Calculated properties

Formula & Symmetry & Case & Method & Remark & Result \\
\hline
LaAg3Ga & I4mm & - & MS1 & - & average volume per atom 21.5 A^3/atom \\
Ga2In2AlN5 & R-3m & - & DFT (PBEsol) & - & lowest ω_opt(Γ) (< 0 if imaginary) 82.90 1/cm; direction-averaged optical dielectric constant 8.419; long-wavelength index of refraction (isotropic average) 2.902 \\
SrRuCdH6 & Cm & - & DFT (PBEsol) & doubtful: it relaxed to a cell whose proportions differ from the given one's by over 8% & static dielectric constant κ 15.0 \\
FeAsTe & P21/c & -1% uniaxial strain along [010] & HISS & - & average volume per atom 17.5 A^3/atom \\
Ta2NbWMo2 & Cmmm & - & MACE-MPA-0 (machine-learned potential) & - & E_f -0.14 eV per atom \\
CdHfN2 & R-3m & - & DFT (LDA) & - & Voigt–Reuss–Hill shear modulus 77.93 GPa; Young's modulus (Voigt–Reuss–Hill average) 208.3 GPa; c11 430.7 GPa; c12 129.1 GPa; c13 123.3 GPa \\
Ag2CdSiO4 & I-42m & - & DD-r²SCANH & - & calculated energy gap 2.39 eV \\
Zr3Ti3Ge2Sb & P-62m & - & DFT (r2SCAN) & - & E_f -0.76 eV per atom \\